[r²SCAN] intermetallic BaIr₂In₉ (P6/mmm), neutral V_In center, 6m site (0.21, 0.41, 0.5), in the In-rich limit: defect formation energy (no ionic relaxation) = 1.59 eV, net moment change = 0.0 Bohr magnetons
[r²SCAN] Ca2ZnAsP (Cmc21), neutral As vacancy, As-rich: defect formation energy (no ionic relaxation) = 3.74 eV, net moment change = 1 Bohr magnetons
[r²SCAN] Y2Pd (Pnma), neutral Pd vacancy, Pd-rich: defect formation energy (no ionic relaxation) = 2.95 eV
[r²SCAN] erbium cobalt carbide ErCoC₂ (Amm2), neutral V_Co center, Co-rich limit: defect formation energy (no ionic relaxation) = 1.80 eV, change in net magnetisation with 4f moments omitted = 0.0 Bohr magnetons
[r²SCAN] YIr2Si2 (P4/nmm), neutral Y vacancy, Y-rich: defect formation energy (no ionic relaxation) = 4.71 eV, net moment change = 0.0 Bohr magnetons
[r²SCAN] bismuth indium oxide BiInO₂ (P6₃/mmc), neutral V_Bi center, Bi-rich limit: defect formation energy (no ionic relaxation) = 0.70 eV
[r²SCAN] α-gallium(III) oxide, neutral V_Ga center, Ga-rich limit: defect formation energy (no ionic relaxation) = 10.96 eV, net moment change = 1 Bohr magnetons
[r²SCAN] SrSi₆N₈ (Imm2), neutral V_Sr center, Sr-rich limit: defect formation energy (no ionic relaxation) = 8.85 eV, net moment change = 2 Bohr magnetons